Calculated properties

Task: estimate the PBE+U result for Ag$_{2}$CoCrO$_{4}$ in C2/m, No. 12.
Answer: a 24.28 Å, b-axis lattice constant 2.927 Å, cell length c 5.135 Å and β (conventional cell) 96.90 degrees